{"compound": "gas-phase silylation NiCp(NO) + SiH4 → Ni(SiH3)(NO) + CpH", "method": "ωB97X-D3(BJ)", "remark": "spin-contaminated", "Ni-Si distance (new bond, first product) [Å]": 2.33, "Ni–Si Mayer bond order in the first product (new bond)": 0.94, "partial atomic charge (Hirshfeld) on Ni in product 1 [e]": 0.19}